Relaxed structures from a DFT study of the reaction SiHCl3* → SiCl3* + H* on Si-terminated TaSi2(10-12) precovered with 7.9 Si per nm²

They can include metastable forms and reference structures, such as a clean host or a free molecule. Learned potentials proposed many of the starting structures, and made any amorphous part.

A slab (Si72Ta27), relaxed in rev-vdW-DF2 with the first 45 atoms held:
99
Lattice="14.3049 0 0 -4.6427 10.6756 0 0 0 25" pbc="T T F"
Si 10.787 1.638 6
Si 6.519 2.264 6.038
Si -0.298 5.197 6
Si 9.74 5.822 6.038
Si 2.923 8.755 6
Si -1.344 9.381 6.038
Si 13.721 0.529 6.488
Si 2.636 4.087 6.488
Si 5.857 7.646 6.488
Ta 8.317 0.564 6.88
Si 4.068 1.101 6.86
Ta 11.538 4.123 6.88
Si 7.289 4.66 6.86
Ta 0.454 7.681 6.88
Si 10.509 8.218 6.86
Ta 0.257 3.004 7.31
Ta 3.478 6.563 7.31
Ta 6.698 10.121 7.31
Ta 1.67 0.107 7.74
Ta 4.891 3.665 7.74
Ta 8.112 7.224 7.74
Si 9.069 3.049 7.759
Si -2.015 6.607 7.759
Si 1.205 10.166 7.759
Si 12.182 1.921 8.132
Si 1.098 5.48 8.132
Si 4.319 9.038 8.132
Si 6.761 2.045 8.581
Si 2.493 2.671 8.62
Si 9.981 5.604 8.581
Si 5.714 6.229 8.62
Si -1.103 9.162 8.581
Si 8.935 9.788 8.62
Si 9.695 0.936 9.069
Si -1.389 4.494 9.069
Si 1.831 8.053 9.069
Si 0.042 1.508 9.442
Si 3.263 5.067 9.442
Si 6.483 8.625 9.442
Ta 4.291 0.971 9.461
Ta 7.512 4.53 9.461
Ta 10.733 8.088 9.461
Ta 10.536 3.411 9.891
Ta -0.548 6.97 9.891
Ta 2.672 10.528 9.891
Ta 11.946 0.504 10.326
Si 5.057 3.451 10.305
Ta 0.861 4.062 10.325
Si 8.278 7.009 10.305
Ta 4.082 7.621 10.325
Si -2.806 10.568 10.307
Si 8.161 2.299 10.704
Si 11.381 5.857 10.705
Si 0.296 9.416 10.705
Si 2.763 2.49 11.163
Si 12.767 3.042 11.191
Si 5.984 6.05 11.162
Si 1.684 6.599 11.189
Si 9.207 9.61 11.166
Si 4.904 10.159 11.19
Si 5.661 1.316 11.656
Si 8.881 4.872 11.658
Si -2.204 8.433 11.664
Ta 0.339 1.431 12.041
Ta 3.564 4.99 12.041
Ta 6.783 8.548 12.04
Si 10.325 1.958 12.159
Si -0.761 5.515 12.159
Si 2.46 9.073 12.155
Ta 3.268 0.27 12.436
Ta 6.488 3.827 12.432
Ta 9.707 7.385 12.43
Ta 7.875 0.912 12.861
Ta 11.095 4.472 12.864
Ta 0.014 8.026 12.862
Si 12.016 0.361 12.969
Si 0.929 3.919 12.968
Si 4.152 7.479 12.966
Si 4.22 2.718 13.26
Si 7.442 6.272 13.265
Si -3.641 9.833 13.275
Si 12.995 2.941 13.723
Si 8.811 3.268 13.704
Si 1.912 6.493 13.72
Si -2.274 6.83 13.706
Si 5.135 10.062 13.722
Si 0.958 10.392 13.697
Si 1.838 1.797 14.282
Si 5.067 5.363 14.281
Si 8.277 8.913 14.274
Si 13.728 0.793 14.702
Si 6.632 2.271 14.745
Si 2.647 4.346 14.697
Si 9.85 5.838 14.741
Si 5.862 7.91 14.699
Si -1.148 9.409 14.768
Si 3.979 1.048 15.197
Si 7.189 4.573 15.195
Si 10.399 8.143 15.191
